When Fe2ZnAl (space group P4/mmm) is calculated with hybrid DFT (HSE06), the mean density of states in a window of roughly ±0.4 eV centred on EF is 0.314 states/eV per atom, the spin polarisation near the Fermi level is -30.74 % and the maximum atom-resolved spin moment is 3.088 μ_B. When the neutral gallium vacancy in Ru4Zn2GaGe (space group P4/mmm) (32 atoms per supercell) is calculated with hybrid DFT (HSE06), the mean density of states in a window of roughly ±0.4 eV centred on EF is 0.854 states/eV per atom.